Calculated properties

[DLPNO-CCSD(T)/CBS//B3LYP-D4 plus ωB97M-V/SMD solvation] aqueous process that converts HCl + In(OH)₂(OInCl₂(H₂O))(H₂O) to InCl₃(H₂O) + In(OH)₃(H₂O), undissociated molecules at 1 mol/L in pure water, no explicit solvent (remark: checked against only a few measurements): free-energy change ΔG from reactants to products at 25 °C = -39.8 kJ/mol
[ωB97M-V/SMD//B3LYP-D4] aq. reaction forming TiF₂Cl(OH) plus Ti(OH)₄ from HCl plus Ti(OH)₃(OTiF₂(OH)), undissociated molecules at 1 mol/L in pure water, no explicit solvent (remark: checked against only a few measurements): free-energy change ΔG from reactants to products at 25 °C = -0.9 kJ/mol, change in electronic energy on reaction = 14.8 kJ/mol
[LC-ωPBE-D3(BJ)/SMD//B3LYP-D4] reaction between CH₃C(O)OOH and SiF₃(Si(GeH₃)(SiH₃)₂) forming CH₃COOH and SiF₃(OSi(GeH₃)(SiH₃)₂) in aqueous solution, undissociated molecules at 1 mol/L in pure water, no explicit solvent (remark: checked against only a few measurements): free-energy change ΔG from reactants to products at 25 °C = -492.6 kJ/mol
[ωB97M-V/SMD//B3LYP-D4] aqueous-phase reaction between H₂O₂ and SiF(OH)(GeH₃)₂ forming H₂O and SiF(OH)(GeH₃)(OGeH₃), undissociated molecules at 1 mol/L in pure water, no explicit solvent (remark: checked against only a few measurements): free-energy change ΔG from reactants to products at 25 °C = -474.9 kJ/mol, change in electronic energy on reaction = -488.5 kJ/mol
[PBE0-D3(BJ)/SMD//B3LYP-D4] aqueous-phase reaction between HOCl and Si(GeH₃)₄ forming HCl and Si(GeH₃)₃(OGeH₃), undissociated molecules at 1 mol/L in pure water, no explicit solvent (remark: checked against only a few measurements): free-energy change ΔG from reactants to products at 25 °C = -294.0 kJ/mol
[PBE0-D3(BJ)/SMD//B3LYP-D4] aq. reaction forming In(OH)₂(OOH)(H₂O) plus Si(OH)₄ from H₂O₂ plus Si(OH)₃(OIn(OH)₂(H₂O)), undissociated molecules at 1 mol/L in pure water, no explicit solvent (remark: checked against only a few measurements): free-energy change ΔG from reactants to products at 25 °C = 25.5 kJ/mol
[ωB97M-V/SMD//B3LYP-D4] aqueous-phase reaction between Br₂ and Zn(OH)(SH)(H₂O)₂ forming SHBr and ZnBr(OH)(H₂O)₂, undissociated molecules at 1 mol/L in pure water, no explicit solvent (remark: checked against only a few measurements): free-energy change ΔG from reactants to products at 25 °C = -99.7 kJ/mol, change in electronic energy on reaction = -99.6 kJ/mol
[LC-ωPBE-D3(BJ)/SMD//B3LYP-D4] aqueous-phase reaction between HOCl and GeH₂(SiH₃)₂ forming HCl and GeH(OH)(SiH₃)₂, undissociated molecules at 1 mol/L in pure water, no explicit solvent (remark: checked against only a few measurements): free-energy change ΔG from reactants to products at 25 °C = -265.5 kJ/mol
[DLPNO-CCSD(T)/CBS//B3LYP-D4 plus ωB97M-V/SMD solvation] aqueous-phase reaction between SiF₃(SiH₂F) and H₂O forming SiH₃F and SiF₃(OH), undissociated molecules at 1 mol/L in pure water, no explicit solvent (remark: checked against only a few measurements): free-energy change ΔG from reactants to products at 25 °C = -136.4 kJ/mol
[ωB97M-V/C-PCM//B3LYP-D4] the aqueous reaction H3PO4 + Sc(OH)2(NHScF(OH)(H2O))(H2O) → ScF(OH)(OP(O)(OH)2)(H2O) + Sc(OH)2(NH2)(H2O), undissociated molecules at 1 mol/L in pure water, no explicit solvent (remark: checked against only a few measurements): free-energy change ΔG from reactants to products at 25 °C = -85.4 kJ/mol